First-principles data

5.6 HF/nm² adsorbed on hydroxylated monoclinic ZrO2(001) with an initial bridging-OH coverage of 7.5 nm⁻², 1.07 nm² surface cell | r2SCAN+rVV10 (remark: a lower structure may exist; a rebuilt layer, which a real surface needn't reach) | average Bader charge, before surface modification, on surface Zr atoms that receive 1 added F: 2.66 e | post-modification mean Bader charge of surface Zr bound to 1 added F: 2.73 e | initial mean bond distance to back-bonded O neighbours, intact bonds, for surface Zr that takes up 1 added F: 2.146 angstrom | post-modification average Zr–O back-bond distance (unbroken bonds) at surface Zr sites with 1 added F: 2.176 angstrom
Si(111)-H surface (one H on each top Si atom) at an adsorbed HCl coverage of 3.5 per nm², 1.15 nm² surface cell | r2SCAN+rVV10 (remark: a rebuilt layer, which a real surface needn't reach) | average Bader charge, before surface modification, on surface Si atoms that receive 1 added H: 0.34 e | post-modification mean Bader charge of surface Si bound to 1 added H: 1.04 e
initially clean Nb(110) after adsorption of 3.3 Br atoms per nm², 0.92 nm² surface cell | r2SCAN+rVV10 | average Bader charge, before surface modification, on surface Nb atoms that receive 1 added Br: -0.10 e | post-modification mean Bader charge of surface Nb bound to 1 added Br: 0.10 e | mean d(Nb–Nb) of intact back bonds, pre-modification, surface Nb receiving 1 added Br: 2.827 angstrom | average length of the unbroken Nb–Nb back bonds after surface modification, for surface Nb atoms with 1 added Br attached: 2.843 angstrom
initially bare ZrN(100) after substitution of 2.4 N per nm², each by 3 Cl, 0.84 nm² surface cell | r2SCAN+rVV10 | average Bader charge, before surface modification, on surface Zr atoms that receive 2 added Cl: 1.99 e | post-modification mean Bader charge of surface Zr bound to 2 added Cl: 1.86 e | initial mean bond distance to back-bonded N neighbours, intact bonds, for surface Zr that takes up 2 added Cl: 2.258 angstrom | post-modification average Zr–N back-bond distance (unbroken bonds) at surface Zr sites with 2 added Cl: 2.270 angstrom
Cl-covered buckled-dimer Si0.5Ge0.5(100)-p(2×2) (9.8 Cl per nm², starting from the bare surface), 1.23 nm² surface cell | r2SCAN+rVV10 (remark: a rebuilt layer, which a real surface needn't reach; one random arrangement of the alloy) | mean Bader charge before the modification, lifted surface Si bonded to 3 Cl of the added atoms: 0.12 e | average Bader charge after modification on lifted surface Si bonded to 3 added Cl: 2.26 e
initially clean Al(100) after adsorption of 9.4 N atoms per nm², 1.27 nm² surface cell | r2SCAN+rVV10 (remark: a rebuilt layer, which a real surface needn't reach) | mean Bader charge before the modification, lifted surface Al bonded to 3 N of the added atoms: 0.00 e | average Bader charge after modification on lifted surface Al bonded to 3 added N: 2.45 e | bond length d_avg before modification (unbroken backbonds to Al neighbors, lifted surface Al coordinated to 3 added N): 2.820 angstrom | mean length after the modification step of the back bonds to aluminum that remain intact, at a lifted surface aluminum atom bonded to 3 of the added nitrogen atoms: 3.075 angstrom
initially clean Cu(100) after adsorption of 11.8 F atoms per nm², 1.01 nm² surface cell | r2SCAN+rVV10 (remark: a rebuilt layer, which a real surface needn't reach) | average Bader charge, before surface modification, on surface Cu atoms that receive 3 added F: -0.02 e | post-modification mean Bader charge of surface Cu bound to 3 added F: 0.47 e | mean d(Cu–Cu) of intact back bonds, pre-modification, surface Cu receiving 3 added F: 2.499 angstrom | average length of the unbroken Cu–Cu back bonds after surface modification, for surface Cu atoms with 3 added F attached: 2.527 angstrom
clean (110) surface of rutile-phase GeO2 following HCl adsorption to a coverage of 3.7 molecules/nm², 1.07 nm² surface cell | r2SCAN+rVV10 (remark: sensitive to the slab's thickness) | average Bader charge, before surface modification, on surface Ge atoms that receive 1 added Cl: 2.53 e | post-modification mean Bader charge of surface Ge bound to 1 added Cl: 2.48 e | initial mean bond distance to back-bonded O neighbours, intact bonds, for surface Ge that takes up 1 added Cl: 1.852 angstrom | post-modification average Ge–O back-bond distance (unbroken bonds) at surface Ge sites with 1 added Cl: 1.907 angstrom